Simulation summary

According to B2GP-PLYP-D3(BJ)//ωB97X-D3(BJ), the gas-phase dissociative electron attachment e⁻ + Ge(OEt)2 → Ge(OEt)⁻ + OEt (remark: not checked against measurements; a structure keeps a stray imaginary mode) has a thermodynamic threshold (T = 0 K) of 3.38 eV.
At the r2SCAN-D4//ωB97X-D3(BJ) level, the gas-phase ion-pair formation e⁻ + GeCl4(py) → GeCl4⁻ + pyridine⁺ + e⁻ (py: pyridine) (remark: not checked against measurements) shows a thermodynamic threshold (T = 0 K) of 6.92 eV.
At the r2SCAN-D4//ωB97X-D3(BJ) level, the gas-phase dissociative ionization e⁻ + Si(NH2)(OMe) → Si(NH2)⁺ + OCH3 + 2 e⁻ (remark: not checked against measurements) shows a thermodynamic threshold (T = 0 K) of 11.36 eV.
At the ωB97M-V//ωB97X-D3(BJ) level, the gas-phase dissociative electron attachment e⁻ + BMe2(OAc) → BMe(OAc) + CH3⁻ (remark: not checked against measurements) shows a thermodynamic threshold (T = 0 K) of 3.49 eV.
According to r2SCAN-D4//ωB97X-D3(BJ), the gas-phase reaction e + InClI2 → InClI + I⁺ + 2e (remark: not checked against measurements) has a thermodynamic threshold (T = 0 K) of 12.90 eV.
According to PBE0-D3(BJ)//ωB97X-D3(BJ), the gas-phase dissociative electron attachment e⁻ + GeMe(OH)2 → Ge(OH)2 + CH3⁻ (remark: not checked against measurements) has a thermodynamic threshold (T = 0 K) of 1.14 eV.
According to B2GP-PLYP-D3(BJ)//ωB97X-D3(BJ), the gas-phase dissociative ionization e⁻ + Hf(OMe)4(OH2) → Hf(OMe)3(OH2) + OCH3⁺ (rearranged) + 2 e⁻ (remark: not checked against measurements) has a thermodynamic threshold (T = 0 K) of 12.40 eV.
According to ωB97M-V//ωB97X-D3(BJ), the gas-phase dissociative ionization e⁻ + SeH(SiMe3) → Se(SiMe3)⁺ + H + 2 e⁻ (remark: not checked against measurements) has a thermodynamic threshold (T = 0 K) of 11.66 eV.